{"formula": "(211)-oriented Pt3Ga7 surface", "sg": "No. 229", "xc": "DFT (r2SCAN)", "specific surface energy [J m⁻²]": 1.06}
{"formula": "Ni3Be2Si", "sg": "P-3m1", "case": "(11-20) surface, no spin", "xc": "DFT (r2SCAN)", "specific surface energy [J m⁻²]": 1.96}
{"formula": "(110)-oriented PtAsP surface", "sg": "No. 198", "xc": "DFT (r2SCAN)", "specific surface energy [J m⁻²]": 1.67}
{"formula": "(011)-oriented IrAlSi surface", "sg": "No. 41", "xc": "DFT (r2SCAN)", "remark": "may be polar", "specific surface energy [J m⁻²]": 1.70}